{"formula": "trigonal Y₂HfN₃", "sg": "P3̄m1", "xc": "LDA (VWN)", "D(E) averaged from about 0.2 eV below to about 0.2 eV above E_F [states/eV per atom]": 0.188}
{"formula": "hexagonal Ta₄WN₅", "sg": "P6̄m2", "xc": "DFT-PBEsol", "D(E) averaged from about 0.2 eV below to about 0.2 eV above E_F [states/eV per atom]": 0.244, "Voigt–Reuss–Hill shear modulus [GPa]": 232.0, "Young's modulus E in the Hill approximation [GPa]": 575.8, "elastic constant C11 [GPa]": 670.2, "elastic constant C12 [GPa]": 196.7, "elastic constant C13 [GPa]": 202.8}
{"formula": "SnSiC", "sg": "P-3m1", "xc": "rVV10", "D(E) averaged from about 0.2 eV below to about 0.2 eV above E_F [states/eV per atom]": 0.109}
{"formula": "monoclinic Cu₂HgSiSeTe₃", "sg": "Cm", "xc": "DFT-PBEsol", "D(E) averaged from about 0.2 eV below to about 0.2 eV above E_F [states/eV per atom]": 0.033}